PBEsol (partly with r2SCAN force constants) + T-matrix and Boltzmann transport run on 4H-SiC, Si-site Nb, 1×10²⁰ defects per cm³ on Si k sites of the 4H polytype, -1 charge state, 2 unpaired electrons each, excluding scattering by free carriers (remark: the same calculation in r2SCAN missed its lab check on dopants that give free carriers; the defect's scattering is probably a little low; leaves out scattering by the defect's spin or reorientation; rough, as its electronic state depends on the k-points; sensitive to a small gap between the defect's levels) finished: average inverse phonon lifetime due to defects at 2 THz = 1.2 ns⁻¹, average inverse phonon lifetime due to defects at 3 THz = 20 ns⁻¹, average inverse phonon lifetime due to defects at 4 THz = 270 ns⁻¹, average inverse phonon lifetime due to defects at 6 THz = 110 ns⁻¹, average inverse phonon lifetime due to defects at 8 THz = 100 ns⁻¹, average inverse phonon lifetime due to defects at 12 THz = 98 ns⁻¹
HSE06 (partly with r2SCAN force constants) + T-matrix and Boltzmann transport run on zinc indium gallium oxide ZnInGaO₄ (space group R3m), oxygen monovacancy (V_O), ordered cell, site: O (nearest neighbors 1 Zn, 3 In), charge state: +2, defect conc.: 1e20 cm^-3, carrier scattering excluded (remark: the same calculation in r2SCAN missed its lab check on dopants that give free carriers; the defect's scattering is probably a little low; the real, disordered material conducts heat much less well; a lower structure may have been missed; this charge state may not be the stable one) finished: average inverse phonon lifetime due to defects at 2 THz = 9.3 ns⁻¹